| Crystal | Symmetry | System | Functional | Remark | Result |
|---|---|---|---|---|---|
| activated complex of the insertion TiCl4(g) + SiCl2(g) → Ti(SiCl3)Cl3(g) | - | singlet path | ωB97X-D3(BJ) | - | imaginary frequency magnitude 25 cm^-1; net charge of the first reactant fragment from Hirshfeld population analysis 0.07 e |
| MgO | Fm-3m | B on Mg's site next to a vacancy of Mg, in its lowest form at each charge | HSEsol | the supercell may bias an open shell's anisotropy; not checked against measurements | biaxial strain coefficient of the defect formation energy ((001) plane, tensile positive), lowest value over all orientations, charge state 0 -24 meV/%; largest (most positive or least negative) strain derivative of the formation energy among defect orientations, (001) biaxial tension, q = 0 12 meV/%; lowest slope of formation energy vs. tensile strain among defect orientations, uniaxial stress along [110], charge 0 -33 meV/%; dE_f/dε for uniaxial stress ∥ [110] (ε > 0 in tension, q = 0, max. over orientations) 41 meV/% |
| InGaZnO4 in a low-density amorphous state at 5.53 g/cm³ | - | O atom (bonded to 1 In, 1 Ga and 2 Zn; 3.38 Å from the defect) at interstitial H (charge -1; as H on metal; nearest metals Zn at 1.6 Å, In at 2.0 Å, Zn at 3.2 Å, Zn at 3.3 Å and In at 3.7 Å) | HSE06 on r2SCAN geometries | such values missed their lab check; a learned potential made the glass; usually not the lowest form at this charge | C_Q (e²qQ/h) of ¹⁷O -2.35 MHz |
| the reaction 5 Al(CH3)3(g) + TiF4(g) → TiAl(s) + 4 Al(CH3)2F(g) + 7 CH3(g) | - | - | ωB97M-V with measured sublimation enthalpies and rev-vdW-DF2's formation energy of the solid | this method missed its lab check | enthalpy change of the reaction at 298 K 10.54 eV |